DFT (r2SCAN) predicts that orthorhombic intermetallic Pt<sub>3</sub>Pd<sub>2</sub>In in Fddd, #70 (under an applied pressure of 10 GPa) has an a-axis length of 5.599 Å, a cell length b of 7.791 Å, a c lattice constant of 16.66 Å, a volumetric mass density of 16.68 g/cc, an average nearest-neighbor distance ⟨d<sub>NN</sub>⟩ of 2.742 Å and a minimum first-shell coordination distance d<sub>min</sub> of In of 2.755 Å.
hybrid DFT (HSE06) gives rhombohedral Mg<sub>7</sub>S<sub>5</sub>Se<sub>2</sub> in R-3m, #166 (biaxially strained by -2.4% in the (0001) plane) an a-axis length of 3.634 Å, a c lattice constant of 64.67 Å, a volumetric mass density of 3.290 g/cc, an average nearest-neighbor distance ⟨d<sub>NN</sub>⟩ of 2.592 Å, a minimum first-shell coordination distance d<sub>min</sub> of Se of 2.655 Å and a largest Se–ligand distance in the first coordination shell of 2.655 Å.
DFT (r2SCAN) predicts that La4Ir3Ge in Pmm2 (at 6 GPa) has an a-axis length of 4.103 Å, a cell length b of 4.276 Å, a c lattice constant of 10.62 Å, a volumetric mass density of 10.74 g/cc, an average nearest-neighbor distance ⟨d<sub>NN</sub>⟩ of 2.798 Å and a minimum first-shell coordination distance d<sub>min</sub> of Ge of 2.581 Å.
DFT-PBEsol gives EuHCl in P4/nmm (-0.5% uniaxial strain along [110]) an a-axis length of 3.904 Å, a c lattice constant of 6.808 Å, a volumetric mass density of 6.031 g/cc, an average nearest-neighbor distance ⟨d<sub>NN</sub>⟩ of 2.570 Å, a minimum first-shell coordination distance d<sub>min</sub> of Eu of 2.387 Å and a largest Eu–ligand distance in the first coordination shell of 2.387 Å. As measured, unstrained EuHCl (PbFCl type, P4/nmm) has a = 4.074, c = 6.896 Å.